First-principles data

We ran BEEF-vdW on rev-vdW-DF2 geometries on an ordered monolayer of the thiol C11H25NS (R-SH → RS* + ½ H2, R = 11-aminoundecyl) on bare Cu(111) (4.55 molecules per nm², 1 per cell) (remark: not checked against measurements) and found that its substrate work function before coating is 4.98 eV.